DFT results

ωB97M-V without VV10//ωB97X-D3(BJ) run on gaseous SnMe2F2, name: difluorodimethyltin (remark: not checked against measurements) finished: isotropic static electronic polarizability = 9.23 Å^3
ωB97M-V without VV10//ωB97X-D3(BJ) run on gaseous WBr, name: tungsten monobromide (remark: not checked against measurements) finished: isotropic static electronic polarizability = 11.7 Å^3
ωB97M-V without VV10//ωB97X-D3(BJ) run on gaseous SeO2, name: selenium dioxide (remark: not checked against measurements) finished: isotropic static electronic polarizability = 4.69 Å^3
ωB97M-V without VV10//ωB97X-D3(BJ) run on gaseous SnEt3, name: triethyltin (remark: not checked against measurements) finished: isotropic static electronic polarizability = 18.4 Å^3
ωB97M-V without VV10//ωB97X-D3(BJ) run on gaseous Mo(CO)4(SMe2), name: tetracarbonyl(dimethyl sulfide)molybdenum (remark: not checked against measurements) finished: isotropic static electronic polarizability = 23.3 Å^3
ωB97M-V without VV10//ωB97X-D3(BJ) run on gaseous SiF2(NHMe), name: difluoro(methylamido)silicon (remark: not checked against measurements) finished: isotropic static electronic polarizability = 7.56 Å^3
ωB97M-V without VV10//ωB97X-D3(BJ) run on gaseous Ge(O)H2, name: dihydridooxogermanium (remark: not checked against measurements) finished: isotropic static electronic polarizability = 5.10 Å^3
ωB97M-V without VV10//ωB97X-D3(BJ) run on gaseous Mo(PhEt)(CO)2, name: dicarbonyl(ethylbenzene)molybdenum (remark: not checked against measurements) finished: isotropic static electronic polarizability = 24.3 Å^3